First-principles data

Crystal; Space group; Functional; Result
Ca2CrN3; P-1; r2SCAN; "rms atomic displacement of calcium per Cartesian direction at 298 K 0.084 Å; rms atomic displacement of chromium per Cartesian direction at 298 K 0.062 Å; rms atomic displacement of nitrogen per Cartesian direction at 298 K 0.088 Å"
A15 Mo3Si; -; r2SCAN; "rms atomic displacement of molybdenum per Cartesian direction at 298 K 0.052 Å; rms atomic displacement of silicon per Cartesian direction at 298 K 0.063 Å"
Bi2Se3; P21/m; r²SCAN+rVV10; "rms atomic displacement of bismuth per Cartesian direction at 298 K 0.137 Å; rms atomic displacement of selenium per Cartesian direction at 298 K 0.126 Å"
Rb2CuCl3; Pnma; r²SCAN+rVV10; "rms atomic displacement of rubidium per Cartesian direction at 298 K 0.147 Å; rms atomic displacement of copper per Cartesian direction at 298 K 0.167 Å; rms atomic displacement of chlorine per Cartesian direction at 298 K 0.143 Å"
Ca5Si2O8(SO4); Pnma; r2SCAN; "rms atomic displacement of calcium per Cartesian direction at 298 K 0.087 Å; rms atomic displacement of silicon per Cartesian direction at 298 K 0.072 Å; rms atomic displacement of sulfur per Cartesian direction at 298 K 0.103 Å; rms atomic displacement of oxygen per Cartesian direction at 298 K 0.111 Å"
CuPSe; Pnma; r2SCAN; "rms atomic displacement of copper per Cartesian direction at 298 K 0.110 Å; rms atomic displacement of phosphorus per Cartesian direction at 298 K 0.090 Å; rms atomic displacement of selenium per Cartesian direction at 298 K 0.093 Å"
Sc2S3; C2/c; r2SCAN; "rms atomic displacement of scandium per Cartesian direction at 298 K 0.085 Å; rms atomic displacement of sulfur per Cartesian direction at 298 K 0.087 Å"
Mg4FeO5; P-1; r²SCAN+U; "rms atomic displacement of magnesium per Cartesian direction at 298 K 0.065 Å; rms atomic displacement of iron per Cartesian direction at 298 K 0.063 Å; rms atomic displacement of oxygen per Cartesian direction at 298 K 0.065 Å"
delafossite AgInO2; -; r2SCAN; "rms atomic displacement of silver per Cartesian direction at 298 K 0.120 Å; rms atomic displacement of indium per Cartesian direction at 298 K 0.076 Å; rms atomic displacement of oxygen per Cartesian direction at 298 K 0.083 Å"
In2AlCrO6; R3; r²SCAN+U; "rms atomic displacement of indium per Cartesian direction at 298 K 0.061 Å; rms atomic displacement of aluminum per Cartesian direction at 298 K 0.060 Å; rms atomic displacement of chromium per Cartesian direction at 298 K 0.054 Å; rms atomic displacement of oxygen per Cartesian direction at 298 K 0.067 Å"
Cs2NiP2S6; P21/c; r²SCAN+rVV10; "rms atomic displacement of cesium per Cartesian direction at 298 K 0.158 Å; rms atomic displacement of nickel per Cartesian direction at 298 K 0.126 Å; rms atomic displacement of phosphorus per Cartesian direction at 298 K 0.111 Å; rms atomic displacement of sulfur per Cartesian direction at 298 K 0.133 Å"
K2AuP; Cmcm; r²SCAN+rVV10; "rms atomic displacement of potassium per Cartesian direction at 298 K 0.163 Å; rms atomic displacement of gold per Cartesian direction at 298 K 0.137 Å; rms atomic displacement of phosphorus per Cartesian direction at 298 K 0.136 Å"
ordered W0.25Mo0.75; P2/m; r2SCAN; "rms atomic displacement of tungsten per Cartesian direction at 298 K 0.049 Å; rms atomic displacement of molybdenum per Cartesian direction at 298 K 0.051 Å"
Sc6Ni7Al16; Fm-3m; r2SCAN; "rms atomic displacement of scandium per Cartesian direction at 298 K 0.080 Å; rms atomic displacement of nickel per Cartesian direction at 298 K 0.080 Å; rms atomic displacement of aluminum per Cartesian direction at 298 K 0.074 Å"
BiIn2S4; P4/nnc; r²SCAN+rVV10; "rms atomic displacement of bismuth per Cartesian direction at 298 K 0.120 Å; rms atomic displacement of indium per Cartesian direction at 298 K 0.133 Å; rms atomic displacement of sulfur per Cartesian direction at 298 K 0.126 Å"
usovite-type Ba2CaCuCr2F14; -; r²SCAN+U; "rms atomic displacement of barium per Cartesian direction at 298 K 0.098 Å; rms atomic displacement of calcium per Cartesian direction at 298 K 0.090 Å; rms atomic displacement of copper per Cartesian direction at 298 K 0.090 Å; rms atomic displacement of chromium per Cartesian direction at 298 K 0.081 Å; rms atomic displacement of fluorine per Cartesian direction at 298 K 0.116 Å"
Ca3MgSn2; Ibam; r2SCAN; "rms atomic displacement of calcium per Cartesian direction at 298 K 0.125 Å; rms atomic displacement of magnesium per Cartesian direction at 298 K 0.117 Å; rms atomic displacement of tin per Cartesian direction at 298 K 0.108 Å"
Zn2Fe3VO8; C2/m; r²SCAN+U; "rms atomic displacement of zinc per Cartesian direction at 298 K 0.074 Å; rms atomic displacement of iron per Cartesian direction at 298 K 0.070 Å; rms atomic displacement of vanadium per Cartesian direction at 298 K 0.063 Å; rms atomic displacement of oxygen per Cartesian direction at 298 K 0.072 Å"
YOF; P21/c; r2SCAN; "rms atomic displacement of yttrium per Cartesian direction at 298 K 0.063 Å; rms atomic displacement of oxygen per Cartesian direction at 298 K 0.074 Å; rms atomic displacement of fluorine per Cartesian direction at 298 K 0.113 Å"
anticotunnite Li2S; -; r2SCAN; "rms atomic displacement of lithium per Cartesian direction at 298 K 0.144 Å; rms atomic displacement of sulfur per Cartesian direction at 298 K 0.101 Å"
Li3Sc3ZrSe8; R-3m; r2SCAN; "rms atomic displacement of lithium per Cartesian direction at 298 K 0.186 Å; rms atomic displacement of scandium per Cartesian direction at 298 K 0.097 Å; rms atomic displacement of zirconium per Cartesian direction at 298 K 0.102 Å; rms atomic displacement of selenium per Cartesian direction at 298 K 0.093 Å"
BaLa2Se4; I-42d; r²SCAN+rVV10; "rms atomic displacement of barium per Cartesian direction at 298 K 0.091 Å; rms atomic displacement of lanthanum per Cartesian direction at 298 K 0.092 Å; rms atomic displacement of selenium per Cartesian direction at 298 K 0.095 Å"
RbK2Zn2F7; I4/mmm; r2SCAN; "rms atomic displacement of rubidium per Cartesian direction at 298 K 0.102 Å; rms atomic displacement of potassium per Cartesian direction at 298 K 0.123 Å; rms atomic displacement of zinc per Cartesian direction at 298 K 0.083 Å; rms atomic displacement of fluorine per Cartesian direction at 298 K 0.119 Å"
Sr7H12Br2; P-6; r2SCAN; "rms atomic displacement of strontium per Cartesian direction at 298 K 0.096 Å; rms atomic displacement of hydrogen per Cartesian direction at 298 K 0.164 Å; rms atomic displacement of bromine per Cartesian direction at 298 K 0.107 Å"